First-principles data

Crystal  Symmetry  System  Method  Result
double perovskite La2MgPtO6  -  -  DFT (r2SCAN)  formation energy per atom -2.75 eV atom⁻¹
LuAl2B6  P6/mmm  -  DFT (r2SCAN)  formation energy per atom -0.28 eV atom⁻¹
NbS3-I  P-1  -  r2SCAN+rVV10  electron density-of-states effective mass 1.25 m_0; m*e along the lightest axis 0.32 m_0; largest principal value of the conduction-band effective mass tensor 3.73 m_0; vertical energy gap from the conduction band edge to the next band up 0.21 eV; hole density-of-states effective mass 3.64 m_0; hole effective mass in the lightest direction 1.01 m_0
LiBiO3  R3c  temperature: 300  DFT (r2SCAN)  highest principal lattice thermal conductivity (LTC) at room temperature from an r2SCAN phonon BTE calculation 12.03 W/(m·K); κ_lat along the lowest-conductivity axis (T = 300 K, BTE, r²SCAN) 8.78 W/(m·K); lattice thermal conductivity anisotropy ratio κ_max/κ_min at room temperature (BTE, r2SCAN) 1.37; r2SCAN-BTE orientationally averaged lattice thermal conductivity at room temperature in the isotopically pure limit 9.89 W/(m·K); mean phonon Γ/ω (r2SCAN, 300 K) 1.9 %; off-diagonal fraction κOD/κL at room temperature (BTE, r2SCAN) 3 %